DFT results

DFT-r2SCAN run on amorphous InGaZnO4 quenched at 270 K/ps, O atom (bonded to 2 In, 1 Ga and 1 Zn at 1.83 to 2.21 Å), undefected host, quenched structure no. 1 (remark: such values missed their lab check; a learned potential made the glass) finished: ¹⁷O NMR quadrupolar coupling parameter C_Q = -2.66 MHz, quadrupolar asymmetry = 0.31